Simulation summary

Q: What does RPBE//r2SCAN+rVV10 give for the etch step (*Si)2(*SiH)SiH + Br2(g) → (*Si)2SiHBr + *SiHBr (Br2 breaking the Si-Si dimer bond) on Si(100)-(2×1) surface with every surface dimer terminated by one H per atom (1.18 nm² cell) (remark: r2SCAN+rVV10 missed its lab check on barriers; a lower path may exist)?
A: The Ea from the adsorbed state is 0.42 eV, the relative energy of the transition state, with the separated reactants as zero is 0.50 eV, the activation barrier in the reverse direction is 2.24 eV and the effective barrier, defined as the largest rise from any state to a later state is 0.50 eV.

Q: What does r²SCAN give for Br_O in monoclinic hafnium oxide (on the O site with 3 Hf neighbours at a mean 2.08 Å, net spin 0 μB at charge +3 and 1 μB at charge +2) (remark: it has rearranged away from the named sites; one charge is never the lowest (negative U))?
A: The ΔQ in the one-dimensional configuration coordinate diagram (+3/+2) is 6.54 amu^½ Å and the maximum atomic displacement between charge states +3 and +2 is 0.52 Å.

Task: estimate the HSE06 on r2SCAN geometries result for an O atom (bonded to 1 In and 2 Ga; 3.07 Å from the defect) at interstitial H (charge -1; as a hydroxyl; nearest metals In at 2.7 Å, In at 2.7 Å, In at 2.7 Å, Ga at 2.8 Å and In at 3.2 Å) in amorphous indium gallium oxide with an atomic In:Ga ratio of 3:1 (remark: such values missed their lab check; a learned potential made the glass; metals trap two of the electrons, and in HSE06 such forms are almost never as stable as charge +1; includes a lasting rearrangement of the glass).
Answer: ¹⁷O quadrupolar coupling constant C_Q 5.24 MHz

Task: estimate the B3LYP-D4/C-PCM result for the third intermediate in the aqueous cleavage of the Si-O bond of Si(OH)2F-OSiH3 (a cluster model of SiO2) by water (helped by H3PO4) (3 further explicit waters, etchant at 1 mol/L, associative path; at this point: adduct) (remark: a structure keeps a stray imaginary mode).
Answer: Si–O distance to the leaving group 1.931 Å

Task: estimate the B3LYP-D4/C-PCM result for the second transition state in the aqueous cleavage of the Zr-N bond of ZrF3-NHZr(OH)3 (a cluster model of the oxidised surface of a nitride of Zr) by H2O2 (keeping its O-O bond) (3 further explicit waters, etchant at 1 mol/L, a path on which the metal first binds the new group; at this point: H transfer).
Answer: Zr–N distance to the leaving group 2.318 Å and absolute value of the imaginary frequency 424 cm^-1

Q: What does r2SCAN-D4//ωB97X-D3(BJ) give for the reaction CFBrI2(g) + e⁻ → CBrI2⁻(g) + F(g) (remark: not checked against measurements)?
A: The reaction threshold energy from thermochemistry at 0 K is 1.82 eV.

Task: estimate the transition-state theory on optB88-vdW//r2SCAN+rVV10 result for (tert-butylimido)tris(dimethylamido)tantalum adsorbed on a full inhibitor layer of (dimethylamino)trimethylsilane (bound by SiMe3(NMe2) → SiC5H14N* + ½ H2; 2.0 per nm²) on clean W(110) (1.48 nm² cell) (remark: not checked against measurements; with estimated vibrations).
Answer: log10[k_des,mol (s⁻¹)] at 150 °C 9.5, log10[k_des,mol (s⁻¹)] at 250 °C 11.5 and log10[k_des,mol (s⁻¹)] at 350 °C 12.8

Task: estimate the GGA-PBEsol result for Ruddlesden-Popper Ca3Ti2O7 (stress-free, space group Cmc21, the ideal Ruddlesden-Popper cell's axes a ≤ b) (remark: the same calculation in PBEsol on the r2SCAN+rVV10 structure missed its lab check).
Answer: optical dielectric constant along the a axis 5.47, optical dielectric constant along the b axis 5.47 and optical dielectric constant along the c axis 5.23

Q: What does r²SCAN give for a Zn atom (bonded to 4 O; 2.89 Å from the defect) at interstitial H (charge -1; as H on metal; nearest metals Ga at 1.6 Å, In at 2.4 Å, Zn at 2.9 Å, Ga at 2.9 Å and Ga at 3.0 Å) in a-InGaZnO (In:Ga:Zn = 1:3:6) (remark: such values missed their lab check; a learned potential made the glass; usually not the lowest form at this charge)?
A: The electric quadrupole interaction constant C_Q(⁶⁷Zn) is -14.0 MHz and the asymmetry parameter of the nuclear quadrupole interaction is 0.80.

Q: What does rev-vdW-DF2//r2SCAN+rVV10 give for the reaction Al(py)* + 3 F* → Al vacancy + AlF3(py)(g) (py = pyridine) at a top Al atom (originally bonded to 5 F) on α-AlF3(01-12) at its fivefold-coordinated site (1.92 nm² cell) (remark: not checked against measurements)?
A: The desorption energy of the etching product is 4.93 eV.

Q: What does DD-PBE0 on HSE06 geometries give for Cu_In in bixbyite indium oxide [Ia-3] (charge +1, spin 3/2, on the In site with 6 O at a mean 2.18 Å, about C1 symmetry, nucleus: Cu with 6 O at 1.99 to 2.08 Å, part of the defect and with the most spin) (remark: the ground state is unsure)?
A: The net unpaired spin inside the atomic Voronoi polyhedron is 1.017 electrons.

Q: What does ωB97X-D3(BJ) give for gaseous WBr2⁻ (sextet, anion of: tungsten dibromide) (remark: a ground state's spin is unsure)?
A: The ZPE is 0.030 eV.